Calculated properties

Task: estimate the r2SCAN on HSE06 geometries result for a Mg dopant on a Ga site in beta-Ga2O3 (charge +1, spin 1, on the Ga site with 6 O at a mean 2.00 Å, about C1 symmetry, nucleus: O with 3 Ga at 1.90 to 2.05 Å, 4.64 Å from the atom with the most spin) (remark: in a test radical the isotropic part was over 25% off the all-electron value).
Answer: isotropic ¹⁷O hyperfine coupling a -38.1 MHz and axial ¹⁷O hyperfine coupling b (A∥ = a + 2b) -29.7 MHz